First-principles data

gas-phase protolysis Rh(EtCp)(chd) + CH3OH → Rh(CH3O)(chd) + EtCpH, EtCpH: 1-ethylcyclopentadiene, chd: 1,3-cyclohexadiene
functional: ωB97X-D3(BJ)
Rh–O internuclear separation for the new bond in the first-listed product: 1.89 Å
MBO of the newly formed Rh–O bond in product 1: 0.70
Hirshfeld atomic charge of rhodium in product 1: 0.37 e
distance between the newly bonded H and C atoms in the second product: 1.11 Å
Mayer bond index for the H-C bond formed in the second product: 0.92